Simulation summary

LiAuSn, (10-10) film, about 8 Å thick, with Mg for the outermost Sn; GGA-PBE; mean nearest-neighbour distance: 2.793 Å; thickness excluding van der Waals radii: 7.028 Å; distance from a substituted site to the nearest host atom in the film: 2.681 Å
ordered GaP₀.₄As₀.₆ (R3m), (112̄0) surface plane, 8.0 Å film; GGA-PBE; mean nearest-neighbour distance: 2.404 Å; slab thickness between the outermost nuclei: 6.679 Å; minimum atomic pair distance r_min: 2.349 Å
PbCaO₂ (Pmma), (100) surface plane, 4.9 Å film; GGA-PBE; mean nearest-neighbour distance: 2.241 Å; slab thickness between the outermost nuclei: 2.662 Å; minimum atomic pair distance r_min: 2.179 Å
HfSiC₂ (P3m1), (112̄0) surface plane, 6.7 Å film; DFT-LDA; mean nearest-neighbour distance: 1.893 Å; slab thickness between the outermost nuclei: 5.306 Å; minimum atomic pair distance r_min: 1.782 Å
wurtzite-derived ZnSiN₂, (100) surface plane, 13.1 Å film; GGA-PBEsol; mean nearest-neighbour distance: 1.775 Å; slab thickness between the outermost nuclei: 11.61 Å; minimum atomic pair distance r_min: 1.645 Å
MoReS4 (Pm), sheet, 2 layers; PBE+D3(BJ); mean nearest-neighbour distance: 2.388 Å; thickness excluding van der Waals radii: 9.322 Å; average layer-to-layer distance: 6.033 Å
CaSnO3 (R-3), (0001) surface, 20.3 Å film; GGA-PBEsol; mean nearest-neighbour distance: 2.103 Å; slab thickness between the outermost nuclei: 18.78 Å; minimum atomic pair distance r_min: 2.048 Å
ordered Hf₀.₄Ti₀.₆N (Immm), (001) surface plane, 22.9 Å film; GGA-PBEsol; mean nearest-neighbour distance: 2.123 Å; slab thickness between the outermost nuclei: 21.18 Å; minimum atomic pair distance r_min: 2.073 Å
TiBr₃ (R3̄), sheet, 2 layers; PBE+D3(BJ); mean nearest-neighbour distance: 2.571 Å; thickness excluding van der Waals radii: 9.242 Å; average layer-to-layer distance: 6.218 Å
Mo, (110) film, about 9 Å thick, with Ta for the outermost Mo; GGA-PBE; mean nearest-neighbour distance: 2.731 Å; thickness excluding van der Waals radii: 6.744 Å; distance from a substituted site to the nearest host atom in the film: 2.761 Å
ordered NiGe₀.₅Si₀.₅ (P2₁), (001) surface plane, 13.8 Å film; GGA-PBEsol; mean nearest-neighbour distance: 2.307 Å; slab thickness between the outermost nuclei: 13.11 Å; minimum atomic pair distance r_min: 2.184 Å
AlGa5P6 (Cm), (010) surface, 11.7 Å film; GGA-PBE; mean nearest-neighbour distance: 2.361 Å; slab thickness between the outermost nuclei: 10.14 Å; minimum atomic pair distance r_min: 2.341 Å